1. TiSiC2 [P63mc]: DFT (PBEsol) electron effective mass 1.13 m_e
2. Fe₆CoPt [#123], +3% biaxial strain in the (001) plane, other dimensions held: DFT (PBEsol) density of states within about 0.2 eV of the Fermi level 0.616 states/eV per atom, spin polarisation near the Fermi level -45.31 %, largest spin moment on one atom 2.757 μB, mean in-plane stress, positive in tension 11.85 GPa
3. TaFeGe [P-62m]: r2SCAN meta-GGA (remark: doubtful: it includes the strain energy of another functional's geometry) formation energy -0.16 eV/atom
4. ordered InTe₀.₅Se₀.₅ [#8]: PBE+D3 (remark: doubtful: it includes the strain energy of another functional's geometry) energy relative to the Cm order with 48% unlike pairs 5.458 meV/atom
5. rutile hafnium oxide [#136]: DFT (PBE) (remark: without LO-TO splitting) highest zone-center phonon 778 cm-1 [experimental value: HfO2 (monoclinic, P21/c): highest zone-centre phonon = 774 cm⁻¹ (highest Raman-active mode, Raman spectroscopy)]
6. NbReS₂Se₂ [#187], +1% uniaxial strain along [1-100]: r2SCAN+D3(BJ) density of states within about 0.2 eV of the Fermi level 0.667 states/eV per atom, energy relative to the unstrained cell 0.495 meV/atom, uniaxial stress, positive in tension 0.909 GPa
7. GeBi₃SbTe₇ [#156]: DFT-LDA (remark: doubtful: it includes the strain energy of another functional's geometry) formation energy -0.15 eV/atom
8. BaSrZr₂O₆ [#25], +0.75% biaxial strain in the (001) plane: DFT (PBE) (remark: doubtful) hole mass (harmonic mean over directions) 1.477 m_e
9. Ti8Al4CN3 [P-3m1], +2% biaxial strain in the (0001) plane: r2SCAN meta-GGA strain normal to the (0001) plane -1.154 %
10. Ti₃NiSi₄ [#6], at 2.5 GPa: DFT (PBEsol) volume 13.5 Å³/atom
11. WMoMnB₂ [#65]: SevenNet-l3i5 (machine-learned potential) shear modulus (Hill average) 116.5 GPa, Young's modulus (Hill average) 309.8 GPa
12. YSc₂N₃ [#71]: PET-OMAD-S (machine-learned potential) bulk modulus 188 GPa
13. magnesium iodide (MgI₂), nanosheet: rSCAN electron effective mass 0.39 m_e
14. HfVSe4 [P-3m1], +1% biaxial strain in the (0001) plane: DFT (PBE) density of states within about 0.4 eV of the Fermi level 0.455 states/eV per atom, spin polarisation near the Fermi level 67.16 %, largest spin moment on one atom 1.604 μB
15. MnPt6Ni5 [P4/mmm]: DFT (PBE) volume 13.6 Å³/atom
16. In₆WO₁₂ [#148], +1.5% biaxial strain in the (0001) plane, other dimensions held: MACE-MPA-0 (machine-learned potential) energy relative to the unstrained cell 5.746 meV/atom, mean in-plane stress, positive in tension 4.579 GPa